rev-vdW-DF2 predicts that CH3OH* on Rh(211) at an acac precoverage of 1.7 nm⁻² (1.78 nm² cell, acac: acetylacetonate) has a shortest adsorbate-to-substrate O–Rh bond distance of 2.17 angstrom, a d_C–H of the adsorbed species of 1.10 angstrom, a d_C–O of the adsorbed species of 1.44 angstrom and a d_O–H of the adsorbed species of 1.01 angstrom.